DFT results

crystal, case, functional, remark, segregation energy from the film's middle (negative if favorable) [eV per Al]
"slab model of the tetragonal ZrO₂ (101) surface (P42/nmc, free-standing, 6 cation layers)", "hkl referred to a 3.6×3.6×5.2 Å cell, p(1×2) surface cell, clean surfaces, 2 Al substituting Zr and 1 O vacancy per 91 Å², dopants in the topmost cation layer", one-shot HSE06 on r2SCAN+rVV10 orbitals and geometries, the same calculation in r2SCAN+rVV10 missed its lab check, -0.452